Task: estimate the hybrid DFT (HSE06) result for an O vacancy with added H near the interface of amorphous ZrO2 on amorphous Al2O3 (1.8 Å into the amorphous ZrO2 from interface 1) (remark: one site in one model; shallow levels aren't counted; the passivant doesn't stay bonded at the defect; its depth differs with its charge).
Answer: stable charge with the Fermi level at the VBM of amorphous ZrO2 3 e and stable charge with the Fermi level at the CBM of amorphous ZrO2 1 e

Task: estimate the DFT-PBEsol result for migration of the Zr interstitial in theta-Al₂O₃ (C2/m) (path: the lowest for long-range travel along one line, charge +2) (remark: not checked against measurements).
Answer: migration barrier 1.39 eV

Q: What does RPBE ΔSCF on r2SCAN+rVV10 geometries give for a Zr atom (bonded to 4 N, and to Cu of the surface) of intact adsorbed Zr(NEtMe)4 on clean (111) surface of copper (surface coverage 0.67 nm⁻²) (remark: not checked against measurements; less sure for a transition metal in a compound)?
A: The core-level Zr 3d5/2 binding-energy shift (relative to Zr bonded to 4 N in gaseous Zr(NEtMe)4, after adding the adsorbate-free surface's work function) is 0.04 eV.

Q: What does DFT (r2SCAN) give for a Sc(Ga) center in CuAu-I ordered InGaAs₂ (alternating In and Ga (001) planes (real alloy largely random), charge state 0) (remark: such values missed their lab check; one k-point can split like atoms by about 0.3 eV)?
A: The initial-state As 3d binding-energy shift from the perfect crystal (mean over 4 atoms 2.6 Å from the defect's centre) is -0.35 eV.

Task: estimate the r2SCAN+rVV10 result for a freestanding (110)-oriented nonpolar Pbcn Hf₀.₅Zr₀.₅O₂ thin film with a thickness of 4 cation layers (Miller indices referred to a 5.0 × 5.7 × 5.2 Å cell, alternating Hf and Zr planes, 2 H₂O adsorbed per 39 Å² cell on each surface) (remark: not checked against measurements; sensitive to the arrangement of H).
Answer: magnitude of the difference between its faces' vacuum levels 0.00 eV and change in ionisation energy from the bare film (from the bulk band edge, mean of both faces) 0.49 eV

Task: estimate the collision theory for hard spheres 5 Å across result for the gas-phase abstraction V(N(CH₃)₂)4 + OH → V(CH₃NCH₂)(N(CH₃)₂)3 + H₂O (remark: not checked against measurements; no saddle was found, and the real rate may be far lower).
Answer: log10 of an upper bound on the rate constant in cm³ molecule⁻¹ s⁻¹ (100 °C, high-pressure limit) -9.3, log10 of an upper bound on the rate constant in cm³ molecule⁻¹ s⁻¹ (200 °C, high-pressure limit) -9.2, log10 of an upper bound on the rate constant in cm³ molecule⁻¹ s⁻¹ (300 °C, high-pressure limit) -9.2 and log10 of an upper bound on the rate constant in cm³ molecule⁻¹ s⁻¹ (400 °C, high-pressure limit) -9.1

Q: What does DD-r2SCAN give for a W(Si) center in 3C-SiC (total magnetization (μB): 0 for q = +2, 1 for q = +1) (remark: such values missed their lab check)?
A: The emission width at 0 K (electron capture at charge +2) is 0.40 eV and the emission width at 0 K (hole capture at charge +1) is 0.41 eV.

Q: What does r2SCAN molecular dynamics give for one impact of a neutral 25 eV Kr atom on initially bare Si(100), with buckled dimers (p(2×2)), after adding 10.2 Cl per nm² (incident along the normal, on a line that passes 1.55 Å from Cl 0.7 Å below the top and 1.81 Å from Cl 1.9 Å below the top, slab at 0 K, depths below the host's highest atom, negative above it) (remark: one trajectory, not a mean)?
A: The kinetic energy of the slab (at 558.6 fs) is 5.81 eV.

Task: estimate the rev-vdW-DF2 result for the surface reaction (CH₃)₂NNH₂_ads → CH₃N(CH₂)NH₂_ads + H_ads on Ir(111) with 2.9 × 10¹⁴ cm⁻² of preadsorbed PF₃ (1.03 nm² surface supercell).
Answer: C-H distance in the transition state (breaking bond) 1.43 Å, magnitude of the transition state's imaginary frequency (rigid slab) 817 cm-1, net Bader charge on the adsorbate in the transition state 0.33 e and zero-point correction to the forward barrier -0.14 eV

Task: estimate the LAK on r2SCAN geometries result for ZnTe (F-43m) at a substitutional In doping level of 5.6×10²⁰ cm⁻³ (Zn-site dopant fraction x = 3.12%) (ordered doping with neutral centers, lattice parameters constrained to undoped r2SCAN+rVV10 values, excluding spin-orbit coupling) (remark: not checked against measurements).
Answer: theoretical mean energy of the majority-spin In s level in the gap (above the valence band edge) 1.79 eV, theoretical bottom of the majority-spin In s level in the gap (above the valence band edge) 1.49 eV, theoretical top of the majority-spin In s level in the gap (above the valence band edge) 1.87 eV, filling of the majority-spin In s level in the gap 100 % and share on In of the majority-spin In s level in the gap 32 %

Task: estimate the harmonic transition-state theory on RPBE//rev-vdW-DF2 result for the reaction Al(CH3)2Cl2* + Cu* → Al(CH3)Cl2* + Cu(CH3)* on Al/Cu-terminated θ-CuAl2(101) (remark: a lower path, on which other bonds change too, may exist).
Answer: log10 of the forward rate constant in s⁻¹ (200 °C, per site at unit coverages) 2.6, log10 of the forward rate constant in s⁻¹ (300 °C, per site at unit coverages) 4.4, log10 of the forward rate constant in s⁻¹ (400 °C, per site at unit coverages) 5.7 and log10 of the backward rate constant in s⁻¹ (300 °C, per site at unit coverages) 5.8

Q: What does r2SCAN with a full core hole give for the O atom (of those within 4 Å) whose 1s level changes most at an O vacancy (charge 0) in amorphous In-Ga oxide (In:Ga = 3:1) (remark: such values missed their lab check; a learned potential made the glass; some sites may ionize in a larger cell; some sites aren't minima in HSE06; some sites include a lasting rearrangement of the glass)?
A: The centroid of the O K-edge absorption (over 528 to 548 eV, with 1 eV broadening, calibrated to ZnO's measured peak, mean over the 5 sites where it's bonded to 4 In) is 538.00 eV, the centroid of the O K-edge absorption (over 528 to 548 eV, with 1 eV broadening, calibrated to ZnO's measured peak, mean over the 3 sites where it's bonded to 1 In and 2 Ga) is 538.89 eV, the shift of the onset of the O K-edge absorption (relative to the same atom without the defect, mean over 28 sites) is -0.31 eV, the shift of the onset of the O K-edge absorption (relative to the same atom without the defect, lowest of 28 sites) is -0.88 eV, the shift of the onset of the O K-edge absorption (relative to the same atom without the defect, highest of 28 sites) is 0.65 eV and the scatter (1σ) of the shift of the onset of the O K-edge absorption (over 28 sites) is 0.34 eV.

Q: What does hybrid DFT (HSE06) give for interstitial B near the Si₄O₅N₂/Si(001) interface (0.5 Å into the amorphous Si4O5N2 from interface 2, bonded to 1 O + 2 Si at charge +1, bonded to 1 N + 1 O + 1 Si at charge -1) (remark: one site in one model; its depth differs with its charge)?
A: The net spin moment (charge state +1) is 0.00 μB, the length of the B atom's shortest bond, to O (charge state +1) is 1.364 Å and the intrinsic atomic orbital (IAO) charge of the B atom (charge state +1) is -0.10 e.

Task: estimate the LC-ωPBE-D3(BJ)/SMD//B3LYP-D4 result for Y–O bond cleavage in YF₂(H₂O)-OY(OH)₂(H₂O) (a cluster model of Y₂O₃) by H₂O₂ in aqueous solution with the reagent's O–O bond left intact (1 M etchant, 3 more waters treated explicitly, bond from the metal to the incoming group forms first) (remark: this method missed its lab check; includes the metal's uptake of water; the metal may hold too few waters; forms with a further bridge, which can be much lower, were left out).
Answer: Gibbs energy of the reactant complex relative to the separated reactants (25 °C) -74.3 kJ/mol, Gibbs energy of the first transition state relative to the separated reactants (Y-O forms, 25 °C) -60.7 kJ/mol, Gibbs energy of the first intermediate relative to the separated reactants (with the bond whole and a new group other than water on the metal, 25 °C) -68.9 kJ/mol, Gibbs energy of the second intermediate relative to the separated reactants (with the bond whole and a new group other than water on the metal, 25 °C) -81.1 kJ/mol, Gibbs energy of the third intermediate relative to the separated reactants (with the bond whole and a new group other than water on the metal, 25 °C) -82.8 kJ/mol and Gibbs energy of the fourth transition state relative to the separated reactants (Y-O breaks, 25 °C) -41.7 kJ/mol

Task: estimate the hybrid DFT (HSE06) result for In on Ga's site next to a vacancy of Ga in wurtzite GaN (P63mc) (charge -1, spin 1, about Cs symmetry, nucleus: In with 4 N at 2.04 to 2.19 Å, part of the defect, 4.57 Å from the atom with the most spin) (remark: the isotropic part lacks core polarization).
Answer: principal ¹¹⁵In hyperfine value (smallest in size) -15.9 MHz, principal ¹¹⁵In hyperfine value (middle in size) -18.7 MHz and principal ¹¹⁵In hyperfine value (largest in size) -18.9 MHz

Q: What does DFT (r2SCAN) give for H migration by the interstitial mechanism in NbSi2 (P6222) (at the highest saddle for diffusion in three dimensions, H next to 3 Si and 1 Nb) (remark: rough, from a coarse k-mesh)?
A: The relaxation volume is 2.7 Å³.